Computed values

* S₂SeZr in P2₁/m: r2SCAN+rVV10 vibrational contribution to the free energy at 50 K 39 meV/atom, vibrational contribution to the free energy at 100 K 36 meV/atom, vibrational contribution to the free energy at 200 K 21 meV/atom, vibrational contribution to the free energy at 298 K -5 meV/atom, vibrational contribution to the free energy at 600 K -125 meV/atom, vibrational contribution to the free energy at 1000 K -342 meV/atom
* strontium calcium nitride (SrCa₂N₂) in P3̄m1: r²SCAN vibrational contribution to the free energy at 50 K 44 meV/atom, vibrational contribution to the free energy at 100 K 41 meV/atom, vibrational contribution to the free energy at 200 K 27 meV/atom, vibrational contribution to the free energy at 298 K 3 meV/atom, vibrational contribution to the free energy at 600 K -111 meV/atom, vibrational contribution to the free energy at 1000 K -319 meV/atom
* A15 vanadium-gallium: r²SCAN vibrational contribution to the free energy at 50 K 37 meV/atom, vibrational contribution to the free energy at 100 K 35 meV/atom, vibrational contribution to the free energy at 200 K 21 meV/atom, vibrational contribution to the free energy at 298 K -3 meV/atom, vibrational contribution to the free energy at 600 K -119 meV/atom, vibrational contribution to the free energy at 1000 K -333 meV/atom
* ClO₈PPr₄ in Pmn2₁: r²SCAN vibrational contribution to the free energy at 50 K 64 meV/atom, vibrational contribution to the free energy at 100 K 62 meV/atom, vibrational contribution to the free energy at 200 K 49 meV/atom, vibrational contribution to the free energy at 298 K 29 meV/atom, vibrational contribution to the free energy at 600 K -70 meV/atom, vibrational contribution to the free energy at 1000 K -256 meV/atom
* PtO2(O2) in C2/m: r2SCAN+rVV10 vibrational contribution to the free energy at 50 K 72 meV/atom, vibrational contribution to the free energy at 100 K 69 meV/atom, vibrational contribution to the free energy at 200 K 54 meV/atom, vibrational contribution to the free energy at 298 K 31 meV/atom, vibrational contribution to the free energy at 600 K -73 meV/atom, vibrational contribution to the free energy at 1000 K -265 meV/atom
* MgSO4 in Pnma: r²SCAN vibrational contribution to the free energy at 50 K 97 meV/atom, vibrational contribution to the free energy at 100 K 96 meV/atom, vibrational contribution to the free energy at 200 K 89 meV/atom, vibrational contribution to the free energy at 298 K 76 meV/atom, vibrational contribution to the free energy at 600 K 6 meV/atom, vibrational contribution to the free energy at 1000 K -137 meV/atom
* Cu3GeO4 in Pmn21: r²SCAN vibrational contribution to the free energy at 50 K 55 meV/atom, vibrational contribution to the free energy at 100 K 52 meV/atom, vibrational contribution to the free energy at 200 K 39 meV/atom, vibrational contribution to the free energy at 298 K 16 meV/atom, vibrational contribution to the free energy at 600 K -90 meV/atom, vibrational contribution to the free energy at 1000 K -288 meV/atom
* AsCoO₆Sb in P3̄1c: r2SCAN+U vibrational contribution to the free energy at 50 K 77 meV/atom, vibrational contribution to the free energy at 100 K 76 meV/atom, vibrational contribution to the free energy at 200 K 70 meV/atom, vibrational contribution to the free energy at 298 K 56 meV/atom, vibrational contribution to the free energy at 600 K -18 meV/atom, vibrational contribution to the free energy at 1000 K -170 meV/atom